Compound, Space group, Method, Result
Mg₃RhCu₂In₃, P-62m, r²SCAN, mean Mg Bader volume 6.1 Å^3; mean Rh Bader volume 28.9 Å^3; mean Cu Bader volume 19.8 Å^3; mean In Bader volume 24.8 Å^3
Ti₂Zn₃Ga₃, Pmmm, r²SCAN, mean Ti Bader volume 10.9 Å^3; mean Zn Bader volume 15.0 Å^3; mean Ga Bader volume 17.0 Å^3
Na2Ba6Ru2V2O17, P63/mmc, r²SCAN, mean Na Bader volume 7.3 Å^3; mean Ba Bader volume 23.5 Å^3; mean Ru Bader volume 9.6 Å^3; mean V Bader volume 7.3 Å^3; mean O Bader volume 14.7 Å^3
Ca₃Gd₄O₉, R3, r²SCAN, mean Ca Bader volume 13.0 Å^3; mean Gd Bader volume 15.1 Å^3; mean O Bader volume 16.8 Å^3
Hf₂TiPt, P4/mmm, r²SCAN, mean Hf Bader volume 17.8 Å^3; mean Ti Bader volume 14.7 Å^3; mean Pt Bader volume 25.3 Å^3
Ti₄Ta₂C₅, C2/m, r²SCAN, mean Ti Bader volume 9.1 Å^3; mean Ta Bader volume 13.3 Å^3; mean C Bader volume 12.6 Å^3
Ti2Pd2Sn, Cmcm, r²SCAN, mean Ti Bader volume 11.4 Å^3; mean Pd Bader volume 19.9 Å^3; mean Sn Bader volume 20.7 Å^3
Rh2Pt3, I4/mmm, r²SCAN, mean Rh Bader volume 13.4 Å^3; mean Pt Bader volume 15.6 Å^3